DFT results

At the DFT (PBEsol) level, a 2D sheet of TiSn₂S₃Se₃ (uniaxial ε = -1% along the shortest lattice translation) shows a theoretical band-gap energy of 0.00 eV.